When hexagonal scandium oxysulfide in P63/mmc (uniaxial [1-100] strain of +1%) is calculated with HSEsol, the theoretical VBM–CBM gap is 3.16 eV.
We ran DFT (PBEsol) on cubic SiC7 in P-43m (biaxially strained by +0.8% in the (001) plane) and found that its theoretical VBM–CBM gap is 2.31 eV.
When cubic DyMg in Pm-3m is calculated with r2SCAN meta-GGA, the theoretical VBM–CBM gap is 0.00 eV.
We ran HSE06@PBE on trigonal Au3CsSe2 in P-3m1 and found that its theoretical VBM–CBM gap is 2.10 eV.